Crystal  Symmetry  System  Functional  Remark  Result
Mg5ZnO6  R32, #155  Zn_Mg^{0} center (site 1 of 2), 48-atom cell  HSE06  -  calculated largest E_g near the Fermi energy 4.180 eV; calculated energy of the lowest unoccupied state relative to the highest occupied state 4.180 eV
Ca2ZrO4  Pbam  -  rVV10  -  calculated minimum direct energy gap 3.805 eV
Sc3HfC2Sb2(11-20)  P3m1, #156  8.4 Å film  r2SCAN  -  calculated energy band gap 0.00 eV
La3Rh2NiSn3  P-62m, #189  -  PET-OMat-S (machine-learned potential)  -  modulus of rigidity (Hill average) 40.03 GPa; isotropic Young's modulus in the Voigt–Reuss–Hill (VRH) scheme 104.2 GPa; second-order elastic constant C11 133.4 GPa; second-order elastic constant C12 56.37 GPa; second-order elastic constant C13 68.56 GPa; second-order elastic constant C33 136.5 GPa
Ca2AuGe2  C2/m, #12  Ta_Ca center (11-fold site), 1 in 12  PBEsol  -  energy of substitution 2.97 eV
YRu2CP  Cmcm  (100) surface, 5.6 Å film  SOGGA  -  mean density of states in a window of roughly ±0.2 eV centred on E_F 0.724 states/eV per atom
Mo3Rh5  Amm2, #38  Mn_Mo center (site 3 of 3), 1 in 12  vdW-DF2  doubtful: it includes the strain energy of another functional's geometry  energy of substitution 0.04 eV
HfTi2Al4  I4/mmm, #139  Pb_Al center, 1 in 16  MS-PBEl  -  mean density of states in a window of roughly ±0.4 eV centred on E_F 0.665 states/eV per atom